HSE06 predicts that the (Ga_Si + Va_Si) complex in diamond cubic Si (total spin moment of 1 μB in the 0 charge state and 2 μB in the -1 charge state) (remark: the spin is unsure; such values missed their lab check) has a reorganization energy in charge state 0, from the optimized geometry of charge state -1 of 0.16 eV, a S (q = 0, from the q = -1 geometry) of 14, an effective harmonic phonon energy of the q = 0 potential energy curve in the 0/-1 configuration coordinate diagram of 11 meV, a reorganization energy in charge state -1, from the optimized geometry of charge state 0 of 0.22 eV, a S (q = -1, from the q = 0 geometry) of 16 and an effective harmonic phonon energy of the q = -1 potential energy curve in the 0/-1 configuration coordinate diagram of 14 meV.